Computed values

Calculations on CH3NCH(ads) → CH3N(ads) + CH(ads) on CoSi2(111) with Si termination with r2SCAN+rVV10//rev-vdW-DF2 (remark: not checked against measurements) yield a reaction energy E_rxn, non-interacting separate adsorbates of 1.06 eV.

With PBE0-D3(BJ) on r2SCAN+rVV10 geometries, we obtain for the reaction Hf-O + H2 → Hf-H + H-O of one molecule with one Hf-O bond in amorphous HfO2 (at one 2.2 Å bond picked as typical, with the attacked Hf bonded to 8 O, and the leaving O to 3 Hf at angles of 103° and 144° to the bond) (remark: the same calculation in r2SCAN+rVV10 missed its lab check on reaction energies; a learned potential made the glass; other bonds change too; the search is unsure in glasses with a metal; the attacked bond doesn't fully break) a net reaction energy E_rxn (reference: molecule in vacuum and empty glass matrix, negative values favorable) of 1.88 eV.